Calculated properties

Al6 Co5 [P-3m1, no. 164] by r2SCAN meta-GGA -> cell volume per atom 12.3 Å³ per atom
H2 Na1 O2 Rb1 [I4/mcm, no. 140] by r2SCAN+rVV10 -> shear modulus G 17 GPa, Young modulus 44 GPa
antiperovskite Ca3GeN by r2SCAN meta-GGA (remark: the magnetic order is undecided) -> net magnetic moment μ 0.11 Bohr magnetons per atom
SrZn(CO3)2 [R-3] by r2SCAN+rVV10 -> calculated bandgap energy 4.73 eV
Al1 S1 Si1 [R-3m, no. 166] by r2SCAN+rVV10 -> ΔE_f -0.68 eV per atom
Ca4 H14 Mg3 [P-62m, no. 189] by HSE06 hybrid DFT -> calculated direct gap E_g^dir 4.31 eV
Na1 Sb1 Se2 [R-3m, no. 166] by derived from diffusion Monte Carlo on cohesion (with LDA's fixed nodes) and from the RPA on formation and cohesion (on r2SCAN's orbitals) -> RPA underestimation of the cohesive energy 0.07 eV per atom
Lu3Fe2Si3 [Cmcm] by r2SCAN meta-GGA -> volumetric mass density 8.59 g/cc, ΔE vs. competing phases 7 meV atom⁻¹, cohesive energy of the solid 5.19 eV per atom, Fermi-level density of states 0.33 per eV per atom
Co5 Fe4 [I4/mmm, no. 139] by r2SCAN meta-GGA (remark: not an altermagnet) -> degree of spin polarisation of a current flowing in the best direction 0.00 %, largest altermagnetic splitting between spin-up and spin-down bands 0.00 eV, average altermagnetic spin splitting 0.000 eV
Cd2 Mg2 Se1 Te3 [C2, no. 5] by HSE06 hybrid DFT -> calculated direct gap E_g^dir 2.32 eV
Al1 As1 S1 Zn1 [R3m, no. 160] by a fit to the RPA's screening (on r2SCAN's bands) -> range-separation parameter 1.22 Å⁻¹
Ba3FeSbO7 [Cmcm], (010) surface by r2SCAN+U -> surface energy per unit area 0.45 J/m2